a-GaZnO (Ga:Zn = 1:2), Zn atom (bonded to 5 O; to 4 O without the defect; 2.51 Å from the defect) at an O vacancy holding two H (charge +2; as one H on metal and a hydroxyl; the missing O was bonded to 1 Ga and 3 Zn; nearest metals Ga at 1.9 Å, Zn at 1.9 Å, Zn at 2.1 Å, Zn at 2.8 Å and Zn at 3.3 Å)
functional: LAK on r²SCAN geometries
remark: such values missed their lab check; a learned potential made the glass
⁶⁷Zn NMR quadrupolar coupling parameter C_Q: 17.6 MHz

amorphous multicomponent oxide with In, Ga and Zn cations in a mole ratio of 2:1:2, Zn atom (bonded to 4 O at 1.88 to 2.12 Å), quenched sample no. 2, free of defects
functional: DFT-r2SCAN
remark: such values missed their lab check; a learned potential made the glass
⁶⁷Zn NMR quadrupolar coupling parameter C_Q: 30.8 MHz
EFG asymmetry parameter η: 0.57

a-InZnO (In:Zn = 1:3), Zn atom (bonded to 4 O; 3.64 Å from the defect) at an O vacancy (charge 0; the missing O was bonded to 1 In and 3 Zn; nearest metals Zn at 1.4 Å, Zn at 1.8 Å, In at 2.0 Å, Zn at 2.5 Å and Zn at 3.1 Å)
functional: DFT-r2SCAN
remark: such values missed their lab check; a learned potential made the glass; the structure isn't a minimum in HSE06
⁶⁷Zn NMR quadrupolar coupling parameter C_Q: 24.1 MHz
EFG asymmetry parameter η: 0.62

InGaZnO4 in the amorphous state, Zn atom (bonded to 5 O; 2.97 Å from the defect) at interstitial H (charge -1; as H on metal; nearest metals Zn at 1.6 Å, Ga at 1.7 Å, Zn at 3.0 Å, Zn at 3.2 Å and Ga at 3.3 Å)
functional: HSE06 on r²SCAN geometries
remark: such values missed their lab check; a learned potential made the glass; usually not the lowest form at this charge; the sign means little, as η is near 1
⁶⁷Zn NMR quadrupolar coupling parameter C_Q: -12.6 MHz

amorphous multicomponent oxide with In, Ga and Zn cations in a mole ratio of 5:1:6, Zn atom (bonded to 3 O; to 5 O without the defect; 3.32 Å from the defect) at interstitial H (charge -1; as a hydroxyl; nearest metals Zn at 2.3 Å, Zn at 2.3 Å, Zn at 2.5 Å, In at 2.6 Å and Ga at 2.7 Å)
functional: LAK on r²SCAN geometries
remark: such values missed their lab check; a learned potential made the glass; it may ionize in a larger cell; metals trap two of the electrons, and in HSE06 such forms are almost never as stable as charge +1; includes a lasting rearrangement of the glass
⁶⁷Zn NMR quadrupolar coupling parameter C_Q: 32.7 MHz

amorphous In-Ga-Zn oxide (In:Ga:Zn = 3:1:1), Zn atom (bonded to 3 O; to 4 O without the defect; 2.00 Å from the defect) at an O vacancy (charge 0; the missing O was bonded to 1 In and 3 Zn; nearest metals In at 1.2 Å, Zn at 2.0 Å, Zn at 2.4 Å, Zn at 2.8 Å and Zn at 3.3 Å)
functional: LAK on r²SCAN geometries
remark: such values missed their lab check; a learned potential made the glass
⁶⁷Zn NMR quadrupolar coupling parameter C_Q: 20.6 MHz

a-GaZnO (Ga:Zn = 1:1), Zn atom (bonded to 3 O and 1 H; to 4 O without the defect; 1.83 Å from the defect) at an O vacancy holding two H (charge 0; as two H on metals; the missing O was bonded to 2 Ga and 2 Zn; nearest metals Ga at 1.9 Å, Zn at 2.3 Å, Zn at 2.7 Å, Zn at 3.0 Å and Ga at 3.0 Å)
functional: DFT-r2SCAN
remark: such values missed their lab check; a learned potential made the glass
⁶⁷Zn NMR quadrupolar coupling parameter C_Q: 24.8 MHz
EFG asymmetry parameter η: 0.28

amorphous In-Ga-Zn oxide (In:Ga:Zn = 2:1:3), Zn atom (bonded to 4 O; 2.74 Å from the defect) at interstitial H (charge +1; as a hydroxyl; nearest metals Zn at 2.3 Å, Zn at 2.3 Å, Zn at 2.7 Å, Zn at 2.7 Å and Ga at 2.8 Å)
functional: LAK on r²SCAN geometries
remark: such values missed their lab check; a learned potential made the glass
⁶⁷Zn NMR quadrupolar coupling parameter C_Q: -17.1 MHz

amorphous multicomponent oxide with In, Ga and Zn cations in a mole ratio of 1:1:4, Zn atom (bonded to 4 O; 2.61 Å from the defect) at an O vacancy (charge +2; the missing O was bonded to 2 Ga and 1 Zn; nearest metals Zn at 2.6 Å, Ga at 3.0 Å, Zn at 3.1 Å, Ga at 3.1 Å and In at 3.1 Å)
functional: DFT-r2SCAN
remark: such values missed their lab check; a learned potential made the glass; includes a lasting rearrangement of the glass
⁶⁷Zn NMR quadrupolar coupling parameter C_Q: 22.3 MHz
EFG asymmetry parameter η: 0.34

amorphous multicomponent oxide with In, Ga and Zn cations in a mole ratio of 1:3:6, Zn atom (bonded to 4 O; 3.42 Å from the defect) at interstitial H (charge -1; as a hydroxyl; nearest metals Zn at 2.4 Å, Ga at 2.4 Å, Zn at 2.6 Å, Ga at 2.9 Å and Zn at 3.2 Å)
functional: HSE06 on r²SCAN geometries
remark: such values missed their lab check; a learned potential made the glass; it may ionize in a larger cell; metals trap two of the electrons, and in HSE06 such forms are almost never as stable as charge +1; the sign means little, as η is near 1
⁶⁷Zn NMR quadrupolar coupling parameter C_Q: -19.9 MHz

amorphous multicomponent oxide with In, Ga and Zn cations in a mole ratio of 5:1:3, Zn atom (bonded to 4 O; 3.45 Å from the defect) at an O vacancy holding one H (charge +1; as H on metal; the missing O was bonded to 2 In, 1 Ga and 1 Zn; nearest metals In at 2.0 Å, In at 2.2 Å, Zn at 2.5 Å, Ga at 2.8 Å and Zn at 3.6 Å)
functional: DFT-r2SCAN
remark: such values missed their lab check; a learned potential made the glass; the structure isn't a minimum in HSE06
⁶⁷Zn NMR quadrupolar coupling parameter C_Q: 17.1 MHz
EFG asymmetry parameter η: 0.59

amorphous In-Zn oxide (In:Zn = 1:2), Zn atom (bonded to 4 O; to 5 O without the defect; 3.75 Å from the defect) at an O vacancy holding one H (charge -1; as H on metal; the missing O was bonded to 1 In and 3 Zn; nearest metals In at 1.9 Å, Zn at 1.9 Å, Zn at 2.3 Å, Zn at 2.4 Å and Zn at 3.6 Å)
functional: DFT-r2SCAN
remark: such values missed their lab check; a learned potential made the glass; it may ionize in a larger cell; metals trap two of the electrons, and in HSE06 such forms are almost never as stable as charge +1
⁶⁷Zn NMR quadrupolar coupling parameter C_Q: 34.2 MHz
EFG asymmetry parameter η: 0.33

amorphous In-Ga-Zn oxide (In:Ga:Zn = 1:3:2), Zn atom (bonded to 5 O; 3.94 Å from the defect) at an O vacancy holding two H (charge +2; as one H on metal and a hydroxyl; the missing O was bonded to 2 In, 1 Ga and 1 Zn; nearest metals Ga at 1.7 Å, In at 2.2 Å, Zn at 2.6 Å, In at 2.7 Å and Ga at 3.7 Å)
functional: LAK on r²SCAN geometries
remark: such values missed their lab check; a learned potential made the glass
⁶⁷Zn NMR quadrupolar coupling parameter C_Q: 10.5 MHz

amorphous multicomponent oxide with In, Ga and Zn cations in a mole ratio of 2:3:1, Zn atom (bonded to 4 O; 3.60 Å from the defect) at an O vacancy (charge 0; the missing O was bonded to 1 In and 2 Ga; nearest metals Ga at 1.4 Å, Ga at 1.7 Å, In at 2.3 Å, Ga at 3.5 Å and Zn at 3.6 Å)
functional: HSE06 on r²SCAN geometries
remark: such values missed their lab check; a learned potential made the glass
⁶⁷Zn NMR quadrupolar coupling parameter C_Q: 19.3 MHz

amorphous multicomponent oxide with In, Ga and Zn cations in a mole ratio of 10:1:1, Zn atom (bonded to 5 O; 2.66 Å from the defect) at an O vacancy holding two H (charge +2; as one H on metal and a hydroxyl; the missing O was bonded to 3 In and 1 Zn; nearest metals In at 1.9 Å, In at 2.3 Å, Zn at 2.6 Å, In at 2.8 Å and In at 3.4 Å)
functional: LAK on r²SCAN geometries
remark: such values missed their lab check; a learned potential made the glass
⁶⁷Zn NMR quadrupolar coupling parameter C_Q: -18.3 MHz

a-GaZnO (Ga:Zn = 1:5), Zn atom (bonded to 4 O; 2.81 Å from the defect) at an O vacancy (charge 0; the missing O was bonded to 4 Zn; nearest metals Zn at 1.5 Å, Zn at 1.7 Å, Zn at 2.0 Å, Zn at 2.1 Å and Zn at 2.8 Å)
functional: LAK on r²SCAN geometries
remark: such values missed their lab check; a learned potential made the glass
⁶⁷Zn NMR quadrupolar coupling parameter C_Q: -16.6 MHz

amorphous multicomponent oxide with In, Ga and Zn cations in a mole ratio of 1:1:2, Zn atom (bonded to 4 O; 3.75 Å from the defect) at interstitial H (charge -1; as a hydroxyl; nearest metals Zn at 2.5 Å, Zn at 2.6 Å, Ga at 2.9 Å, In at 3.4 Å and Ga at 3.5 Å)
functional: DFT-r2SCAN
remark: such values missed their lab check; a learned potential made the glass; metals trap two of the electrons, and in HSE06 such forms are almost never as stable as charge +1
⁶⁷Zn NMR quadrupolar coupling parameter C_Q: 14.9 MHz
EFG asymmetry parameter η: 0.22

amorphous In-Ga-Zn oxide (In:Ga:Zn = 3:1:2), Zn atom (bonded to 4 O at 1.96 to 2.08 Å), defect-free, quenched sample 1
functional: HSE06 on r²SCAN geometries
remark: such values missed their lab check; a learned potential made the glass
⁶⁷Zn NMR quadrupolar coupling parameter C_Q: 19.6 MHz

a-InZnO (In:Zn = 1:5), Zn atom (bonded to 5 O; 3.52 Å from the defect) at an O vacancy (charge +2; the missing O was bonded to 3 In and 2 Zn; nearest metals In at 2.5 Å, In at 2.5 Å, Zn at 2.5 Å, In at 2.6 Å and Zn at 2.7 Å)
functional: DFT-r2SCAN
remark: such values missed their lab check; a learned potential made the glass; the sign means little, as η is near 1
⁶⁷Zn NMR quadrupolar coupling parameter C_Q: -9.5 MHz
EFG asymmetry parameter η: 0.90

amorphous multicomponent oxide with In, Ga and Zn cations in a mole ratio of 1:2:1, Zn atom (bonded to 4 O; 2.79 Å from the defect) at interstitial H (charge +1; as a hydroxyl; nearest metals Ga at 2.4 Å, Ga at 2.4 Å, Zn at 2.4 Å, Ga at 2.7 Å and Zn at 2.8 Å)
functional: HSE06 on r²SCAN geometries
remark: such values missed their lab check; a learned potential made the glass
⁶⁷Zn NMR quadrupolar coupling parameter C_Q: -15.1 MHz

amorphous multicomponent oxide with In, Ga and Zn cations in a mole ratio of 2:1:1, Zn atom (bonded to 4 O at 1.89 to 2.04 Å) (the higher in coupling of 2 such), quenched sample no. 7, free of defects
functional: HSE06 on r²SCAN geometries
remark: such values missed their lab check; a learned potential made the glass; the sign means little, as η is near 1
⁶⁷Zn NMR quadrupolar coupling parameter C_Q: -16.1 MHz